Computed values

| Formula | Symmetry | Functional | Enthalpy of mixing ΔH_mix from the Pbcn end members SnS₂ and HfS₂ [meV/atom] |
|---|---|---|---|
| HfSnS4 | Pnc2 | HSE06 | 10.51 |